Calculated properties

InAlZnSc3 [I4/mmm] / DFT-HSE06 / volume: 20 Å³ per atom